Computed values

- Na4Bi3SbSe8 in R-3m: PBE+rVV10L (remark: doubtful: it includes the strain energy of another functional's geometry) alloy formation enthalpy from the Fd-3m parent compounds NaBiSe2 and NaSbSe2 0.814 meV/atom